## clean Cu(111), reaction HfCp(NMe2)3 → C11H22HfN3* + H* (by C-H scission; HfCp(NMe2)3 = (cyclopentadienyl)tris(dimethylamido)hafnium) at a full inhibitor layer of acetic acid (bound by AcOH → C2H3O2* + ½ H2; 6.7 per nm²), A = 1.48 nm², P = 10 Pa
transition-state theory on r²SCAN+rVV10 results
remark: not checked against measurements; the inhibitors move aside, over an unknown barrier; with estimated vibrations
Arrhenius activation energy of the reaction from the adsorbed state (250 °C): 2.11 eV
log10 of the prefactor of the reaction from the adsorbed state in s⁻¹ (250 °C): 12.7
log10 of the rate constant of the reaction from the adsorbed state in s⁻¹ (250 °C): -7.6
log10 of the reaction probability per collision (250 °C): -22.4

## bare (100) face of TiN, reaction [CH3O]* + Hf(NMe2)4 → NMe2* + [CH3O]Hf(NMe2)3 (Hf(NMe2)4 = tetrakis(dimethylamido)hafnium) at a full inhibitor layer of trimethoxy(propyl)silane (bound by Si(nPr)(OMe)3 → SiC5H13O2* + CH3O*; 1.7 per nm²), A = 1.78 nm², P = 10 Pa
transition-state theory on optB88-vdW//r²SCAN+rVV10 results
remark: not checked against measurements; an unconfirmed saddle; its electronic state is in doubt; with estimated vibrations
Arrhenius activation energy of the reaction from the adsorbed state (250 °C): 1.03 eV
log10 of the rate constant of the reaction from the adsorbed state in s⁻¹ (250 °C): -2.1

## clean W(110), reaction MoO2Cl2 → MoO2Cl* + Cl* at a full inhibitor layer of dichlorodimethylsilane (bound by SiMe2Cl2 → SiC2H6* + 2 Cl*; 2.0 per nm²), A = 1.48 nm², P = 10 Pa
transition-state theory on optB88-vdW//r²SCAN+rVV10 results
remark: not checked against measurements; the inhibitors move aside, over an unknown barrier; with estimated vibrations
Arrhenius activation energy of the reaction from the adsorbed state (400 °C): 0.12 eV
log10 of the rate constant of the reaction from the adsorbed state in s⁻¹ (400 °C): 12.3
log10 of the reverse rate constant in s⁻¹ (400 °C): 8.0
log10 of the reaction probability per collision (400 °C): 0.0

## methylated amorphous SiO2 as a model for SiOCH, with 2.8 Si–CH3 nm⁻² and 1.4 OH nm⁻², reaction O-H* + AsH3 → O-AsH2* + H2, A = 1.45 nm², P = 10 Pa
transition-state theory on r²SCAN+rVV10 results
remark: this method missed its lab check on sticking probabilities; one patch of a glass that a learned potential made; the slab may have a lower form
Arrhenius activation energy of the reaction from the adsorbed state (250 °C): 2.52 eV
log10 of the prefactor of the reaction from the adsorbed state in s⁻¹ (250 °C): 11.0
log10 of the rate constant of the reaction from the adsorbed state in s⁻¹ (250 °C): -13.3
log10 of the reverse rate constant in s⁻¹ (250 °C): -9.1
log10 of the reaction probability per collision (250 °C): -25.2

## bare Ru(0001), reaction HfCpCl3 → Hf(C5H5)Cl2* + Cl* (HfCpCl3 = trichloro(cyclopentadienyl)hafnium) at a full inhibitor layer of (dimethylamino)trimethylsilane (bound by SiMe3(NMe2) → SiC5H14N* + ½ H2; 1.9 per nm²), less one molecule per cell,, 1.57 nm² cell, gas at 10 Pa
transition-state theory on r²SCAN+rVV10 results
remark: not checked against measurements; an unconfirmed saddle; with estimated vibrations
Arrhenius activation energy of the reaction from the adsorbed state (250 °C): 0.19 eV
log10 of the prefactor of the reaction from the adsorbed state in s⁻¹ (250 °C): 13.1
log10 of the rate constant of the reaction from the adsorbed state in s⁻¹ (250 °C): 11.2
log10 of the reverse rate constant in s⁻¹ (250 °C): 10.7
log10 of the forward rate per site in s⁻¹, ignoring the reverse reaction (250 °C): 4.1

## bare Mo(110), reaction Mo(NMe2)4 → C8H23MoN4* + H* (by C-H scission; Mo(NMe2)4 = tetrakis(dimethylamido)molybdenum), 1.12 nm² cell, gas at 10 Pa
transition-state theory on r²SCAN+rVV10 results
remark: this method missed its lab check on sticking probabilities; other bonds change too; the adsorbed molecule has a nearly broken bond; with estimated vibrations
Arrhenius activation energy of the reaction from the adsorbed state (250 °C): 0.32 eV
log10 of the prefactor of the reaction from the adsorbed state in s⁻¹ (250 °C): 13.0
log10 of the rate constant of the reaction from the adsorbed state in s⁻¹ (250 °C): 9.9

## amorphous Si3N4 with 4.3 NH2 and 4.3 NH per nm², reaction N-H* + SiMe3(OMe) → N-SiMe3* + MeOH (SiMe3(OMe) = methoxytrimethylsilane), 1.16 nm² cell, gas at 10 Pa
transition-state theory on HSE06-D3(BJ)//r²SCAN+rVV10 results
remark: r2SCAN+rVV10 missed its lab check on sticking probabilities; a higher saddle may lie on the way; its edge-sharing tetrahedra may be unusually reactive; one patch of a glass that a learned potential made; the slab has a lower form
Arrhenius activation energy of the reaction from the adsorbed state (250 °C): 1.28 eV
log10 of the rate constant of the reaction from the adsorbed state in s⁻¹ (250 °C): -2.0
log10 of the reverse rate constant in s⁻¹ (250 °C): 2.7
log10 of the reaction probability per collision (250 °C): -13.0

## hydroxylated m-ZrO2(-111) surface (4.5 bridging OH/nm²), reaction [C4H9S]* + Ru(tmm)(CO)3 → [C4H9S]Ru(tmm)(CO)2* + CO (Ru(tmm)(CO)3 = tricarbonyl(trimethylenemethane)ruthenium) at a full inhibitor layer of butanethiol (bound by BuSH + OH* → C4H9S* + H2O; 3.0 per nm²), A = 1.33 nm², P = 10 Pa
transition-state theory on optB88-vdW//r²SCAN+rVV10 results
remark: not checked against measurements; an unconfirmed saddle; with estimated vibrations
Arrhenius activation energy of the reaction from the adsorbed state (250 °C): 1.64 eV
log10 of the rate constant of the reaction from the adsorbed state in s⁻¹ (250 °C): -2.8
log10 of the reverse rate constant in s⁻¹ (250 °C): 6.9
log10 of the reaction probability per collision (250 °C): -12.3

## amorphous Ta2O5 with 4.7 OH per nm², reaction Ru(tmm)(CO)3 → Ru(tmm)(CO)2* + CO (Ru(tmm)(CO)3 = tricarbonyl(trimethylenemethane)ruthenium) at a full inhibitor layer of acetic acid (bound by AcOH + OH* → C2H3O2* + H2O; 3.9 per nm²), 1.27 nm² cell, gas at 10 Pa
transition-state theory on rev-vdW-DF2//r²SCAN+rVV10 results
remark: not checked against measurements; an unconfirmed saddle; one patch of a glass that a learned potential made; the reference layer relaxed to a lower form; the slab has a lower form; with estimated vibrations
Arrhenius activation energy of the reaction from the adsorbed state (250 °C): 1.79 eV
log10 of the rate constant of the reaction from the adsorbed state in s⁻¹ (250 °C): -4.0
log10 of the reverse rate constant in s⁻¹ (250 °C): 8.9
log10 of the reaction probability per collision (250 °C): -16.4

## amorphous Al2O3 surface with an OH density of 7.2 nm⁻², reaction O-H* + MoCp2H2 → O-MoH2(C5H5)* + CpH (MoCp2H2 = bis(cyclopentadienyl)dihydridomolybdenum) at a full inhibitor layer of acetylacetone (enol) (bound by Hacac + OH* → C5H7O2* + H2O; 3.6 per nm²), less one molecule per cell,, A = 1.11 nm², P = 10 Pa
transition-state theory on r²SCAN+rVV10 results
remark: not checked against measurements; an unconfirmed saddle; one patch of a glass that a learned potential made; the slab has a lower form; with estimated vibrations
Arrhenius activation energy of the reaction from the adsorbed state (250 °C): 2.43 eV
log10 of the prefactor of the reaction from the adsorbed state in s⁻¹ (250 °C): 12.3
log10 of the rate constant of the reaction from the adsorbed state in s⁻¹ (250 °C): -11.1
log10 of the reaction probability per collision (250 °C): -23.5

## amorphous HfO2 surface with an OH density of 6.7 nm⁻², reaction O-H* + Hf(OtBu)4 → O-Hf(OtBu)3* + tBuOH (Hf(OtBu)4 = tetrakis(tert-butoxo)hafnium) at a full inhibitor layer of (dimethylamino)trimethylsilane (bound by SiMe3(NMe2) + H* → SiC3H9* + C2H7N; 2.5 per nm²), A = 1.19 nm², P = 10 Pa
transition-state theory on ωB97M-V//r²SCAN+rVV10 results
remark: not checked against measurements; a surface atom is drawn up, over an unknown barrier; crowded by its periodic images; from a constrained structure, not a true saddle; one patch of a glass that a learned potential made; the top may be a constrained point on the way into the layer; with estimated vibrations
Arrhenius activation energy of the reaction from the adsorbed state (250 °C): 1.30 eV
log10 of the rate constant of the reaction from the adsorbed state in s⁻¹ (250 °C): -3.7

## H-terminated Si(110) (one H per top-layer Si atom), reaction Si-H* + SiMe3(NMe2) → Si-SiMe3* + HNMe2 (SiMe3(NMe2) = (dimethylamino)trimethylsilane), A = 1.25 nm², P = 10 Pa
transition-state theory on optB88-vdW//r²SCAN+rVV10 results
remark: r2SCAN+rVV10 missed its lab check on sticking probabilities; a higher saddle may lie on the way; the saddle covers only part of the step
Arrhenius activation energy of the reaction from the adsorbed state (250 °C): 1.80 eV
log10 of the rate constant of the reaction from the adsorbed state in s⁻¹ (250 °C): -7.3
log10 of the reverse rate constant in s⁻¹ (250 °C): -1.9
log10 of the reaction probability per collision (250 °C): -19.3

## bare C54-TiSi2(001) slab, reaction [C4H7O]* + Ru(tmm)(CO)3 → [C4H7O]Ru(tmm)(CO)2* + CO (Ru(tmm)(CO)3 = tricarbonyl(trimethylenemethane)ruthenium) at a full inhibitor layer of butanal (bound by butanal → C4H7O* + H*; 3.8 per nm²), A = 1.57 nm², P = 10 Pa
transition-state theory on rev-vdW-DF2//r²SCAN+rVV10 results
remark: not checked against measurements; from a constrained structure, not a true saddle; the constraint may raise the top; the slab has a lower form; with estimated vibrations
Arrhenius activation energy of the reaction from the adsorbed state (250 °C): 2.40 eV
log10 of the rate constant of the reaction from the adsorbed state in s⁻¹ (250 °C): -11.7
log10 of the reverse rate constant in s⁻¹ (250 °C): -3.1
log10 of the reaction probability per collision (250 °C): -24.8